Computed values

Sc3Sb2Te (C2/c) / WC / density of states within about 0.4 eV of the Fermi energy 0.464 states/eV per atom